Calculations on oxygen vacancy with 2 incorporated hydrogen atoms near the interface of amorphous SiO2 on amorphous InGaZnO4 (5.6 angstroms inside the SiO2 (amorphous) from interface 1) with HSE06 (remark: one site in one model; includes a wider rearrangement of the stack; an unsure charge correction; the passivant doesn't stay bonded at the defect; not checked against measurements) yield an energy change on passivation, atoms exchanged with H2 molecules, Fermi level at midgap of amorphous InGaZnO4 (negative if exothermic) of -2.29 eV.

With HISS, we obtain for an O vacancy decorated with 2 H atoms in the interfacial region of Si4O5N2 on Si(001) (0.6 angstroms inside the Si4O5N2 (amorphous) from interface 1) (remark: one site in one model; not checked against measurements) a ΔE_rxn for passivation (ref. molecular H2, E_F at Si midgap, neg. = exothermic) of -2.12 eV.